Calculated properties

| crystal | symmetry | functional | result | measured |
|---|---|---|---|---|
| Sb2Te5 | C2/m | r2SCAN+rVV10 | hydrostatic pressure coefficient of the energy gap -389 meV/GPa; computed ∂E_g/∂(ln V) 2.21 eV; computed direct-gap volume deformation potential a_V 2.14 eV; bulk modulus under hydrostatic loading 5.7 GPa | - |
| CaGeO3 | I41/a | r2SCAN meta-GGA | hydrostatic pressure coefficient of the energy gap 45.4 meV/GPa; computed ∂E_g/∂(ln V) -5.85 eV; computed direct-gap volume deformation potential a_V -5.94 eV; bulk modulus under hydrostatic loading 129 GPa | bulk modulus = 124 GPa (garnet) |
| hexagonal lead(II) sulfide | P6₃/mmc | r2SCAN+rVV10 | hydrostatic pressure coefficient of the energy gap -90.4 meV/GPa; computed ∂E_g/∂(ln V) 5.18 eV; computed direct-gap volume deformation potential a_V 2.43 eV; bulk modulus under hydrostatic loading 57.4 GPa | PbS (Fm-3m): pressure slope of the gap = -91 meV/GPa (295 K, direct gap, optical absorption edge), bulk modulus = 52 GPa |
| hexagonal NaBaPdH₃ | P6₃/mmc | r2SCAN meta-GGA | hydrostatic pressure coefficient of the energy gap 27.6 meV/GPa; computed ∂E_g/∂(ln V) -1.06 eV; computed direct-gap volume deformation potential a_V -1.35 eV; bulk modulus under hydrostatic loading 38.3 GPa | - |
| hexagonal NaSb₃F₁₀ | P6₃ | r2SCAN meta-GGA | hydrostatic pressure coefficient of the energy gap -64.8 meV/GPa; computed ∂E_g/∂(ln V) 1.27 eV; computed direct-gap volume deformation potential a_V 1.24 eV; bulk modulus under hydrostatic loading 19.6 GPa | - |
| AuO | P21/c | r2SCAN meta-GGA | hydrostatic pressure coefficient of the energy gap 0.4 meV/GPa; computed ∂E_g/∂(ln V) -0.03 eV; computed direct-gap volume deformation potential a_V -0.75 eV; bulk modulus under hydrostatic loading 78.4 GPa | - |
| monoclinic Y₂I₃ | C2/m | r2SCAN+rVV10 | hydrostatic pressure coefficient of the energy gap -26.8 meV/GPa; computed ∂E_g/∂(ln V) 0.41 eV; computed direct-gap volume deformation potential a_V 0.53 eV; bulk modulus under hydrostatic loading 15.2 GPa | - |
| monoclinic AgFeF₅ | C2/c | r2SCAN+U | hydrostatic pressure coefficient of the energy gap 41.0 meV/GPa; computed ∂E_g/∂(ln V) -1.12 eV; computed direct-gap volume deformation potential a_V 0.01 eV; volume dependence of the magnetic moment, ∂ln m/∂ln V 0.02; bulk modulus under hydrostatic loading 27.2 GPa | - |
| orthorhombic sodium tetrafluoroaluminate | Cmcm | r2SCAN meta-GGA | hydrostatic pressure coefficient of the energy gap 63.5 meV/GPa; computed ∂E_g/∂(ln V) -4.48 eV; computed direct-gap volume deformation potential a_V -4.48 eV; bulk modulus under hydrostatic loading 70.7 GPa | - |
| AgCu2TaS4 | I-42m | r2SCAN meta-GGA | hydrostatic pressure coefficient of the energy gap -10.1 meV/GPa; computed ∂E_g/∂(ln V) 0.76 eV; computed direct-gap volume deformation potential a_V 0.07 eV; bulk modulus under hydrostatic loading 75.5 GPa | - |
| monoclinic C₈H₁₈N₂O₄ | C2/m | r2SCAN+rVV10 | hydrostatic pressure coefficient of the energy gap -117 meV/GPa; computed ∂E_g/∂(ln V) 1.76 eV; computed direct-gap volume deformation potential a_V 2.61 eV; bulk modulus under hydrostatic loading 15.0 GPa | - |
| rhombohedral ZnMn(CO₃)₂ | R3̄ | r2SCAN+U | hydrostatic pressure coefficient of the energy gap -14.0 meV/GPa; computed ∂E_g/∂(ln V) 1.65 eV; computed direct-gap volume deformation potential a_V 1.64 eV; volume dependence of the magnetic moment, ∂ln m/∂ln V 0.04; bulk modulus under hydrostatic loading 118 GPa | - |